| crystal | space group | functional | result |
|---|---|---|---|
| Y4Mg3Ru2 | P2/m, #10 | r²SCAN | number of 4d electrons per yttrium atom in filled states 2.2; occupied Y 4d band centre relative to EF -1.64 eV; number of 4d electrons per ruthenium atom in filled states 7.6; occupied Ru 4d band centre relative to EF -2.13 eV |
| AuSiTe | Pnma, #62 | r2SCAN+rVV10 | number of 5p electrons per tellurium atom in filled states 4.2; occupied Te 5p band centre relative to EF -2.76 eV |
| Zn6Ga8Al | P-31m, #162 | r²SCAN | number of 3p electrons per aluminum atom in filled states 2.5; occupied Al 3p band centre relative to EF -3.78 eV |
| CaCo2O2(PO4)2 | Fddd | r2SCAN+U | number of 3d electrons per cobalt atom in filled states 6.9; occupied Co 3d band centre relative to EF -3.90 eV; number of 3p electrons per phosphorus atom in filled states 1.0; occupied P 3p band centre relative to EF -5.19 eV; number of 2p electrons per oxygen atom in filled states 5.0; occupied O 2p band centre relative to EF -3.05 eV |
| Cr4PtGa17 | F-43m | r²SCAN | number of 3d electrons per chromium atom in filled states 5.4; occupied Cr 3d band centre relative to EF -1.78 eV; number of 5d electrons per platinum atom in filled states 8.8; occupied Pt 5d band centre relative to EF -4.04 eV; number of 4s electrons per gallium atom in filled states 1.1; occupied Ga 4s band centre relative to EF -6.23 eV |
| V3CSb | Cmcm | r²SCAN | number of 3d electrons per vanadium atom in filled states 4.0; occupied V 3d band centre relative to EF -2.21 eV; number of 2p electrons per carbon atom in filled states 3.4; occupied C 2p band centre relative to EF -4.49 eV; number of 5s electrons per antimony atom in filled states 1.5; occupied Sb 5s band centre relative to EF -10.74 eV |
| URhAl | P-62m, #189 | r²SCAN | number of 6d electrons per uranium atom in filled states 2.8; occupied U 6d band centre relative to EF -2.76 eV; number of 5f electrons per uranium atom in filled states 2.9; occupied U 5f band centre relative to EF -0.86 eV; number of 4d electrons per rhodium atom in filled states 8.2; occupied Rh 4d band centre relative to EF -3.17 eV |
| LaHfRh2 | P4/mmm, #123 | r²SCAN | number of 5d electrons per lanthanum atom in filled states 2.3; occupied La 5d band centre relative to EF -2.23 eV; number of 4f electrons per lanthanum atom in filled states 0.2; occupied La 4f band centre relative to EF -1.76 eV; number of 5d electrons per hafnium atom in filled states 2.8; occupied Hf 5d band centre relative to EF -3.15 eV |
| AcWO4Br | C2/m, #12 | r²SCAN | number of 6d electrons per actinium atom in filled states 1.0; centroid of the occupied Ac 6d PDOS (E_VBM = 0) -3.43 eV; number of 5f electrons per actinium atom in filled states 0.4; centroid of the occupied Ac 5f PDOS (E_VBM = 0) -2.78 eV; number of 5d electrons per tungsten atom in filled states 3.1; centroid of the occupied W 5d PDOS (E_VBM = 0) -4.96 eV |
| orthorhombic CuTa2O6 | Pmmm | r2SCAN+U | number of 3d electrons per copper atom in filled states 9.2; centroid of the occupied Cu 3d PDOS (E_VBM = 0) -3.43 eV; number of 5d electrons per tantalum atom in filled states 2.3; centroid of the occupied Ta 5d PDOS (E_VBM = 0) -4.03 eV; number of 2p electrons per oxygen atom in filled states 4.9; centroid of the occupied O 2p PDOS (E_VBM = 0) -2.73 eV |
| Ag2RhV2Se6 | P-1, #2 | r²SCAN | number of 4d electrons per silver atom in filled states 9.8; centroid of the occupied Ag 4d PDOS (E_VBM = 0) -3.80 eV; number of 4d electrons per rhodium atom in filled states 8.0; centroid of the occupied Rh 4d PDOS (E_VBM = 0) -2.68 eV; number of 3d electrons per vanadium atom in filled states 3.7; centroid of the occupied V 3d PDOS (E_VBM = 0) -1.83 eV |
| MnH2CPO6 | C2/m, #12 | r2SCAN+U | number of 3d electrons per manganese atom in filled states 5.2; centroid of the occupied Mn 3d PDOS (E_VBM = 0) -1.79 eV; number of 1s electrons per hydrogen atom in filled states 0.4; centroid of the occupied H 1s PDOS (E_VBM = 0) -8.92 eV; number of 2p electrons per carbon atom in filled states 1.8; centroid of the occupied C 2p PDOS (E_VBM = 0) -7.05 eV |